{"compound": "GeCl₂ adsorbed on silanol-terminated α-cristobalite SiO₂(101), 4.9 single (non-geminal) silanols per nm²", "system": "molecularly adsorbed at 0.61 per nm²", "method": "r2SCAN+rVV10", "shortest adsorbate–surface Ge–O distance [Å]": 2.15, "shortest O-H···Cl hydrogen bond length, from surface H to acceptor Cl [Å]": 2.23, "largest Δr(Ge–Cl) upon adsorption [Å]": 0.081}